First-principles data

compound; symmetry; functional; N(E) within ~0.2 eV of EF [states/eV per atom]
Sc3Ag2Zn; P4/mmm; LDA; 0.854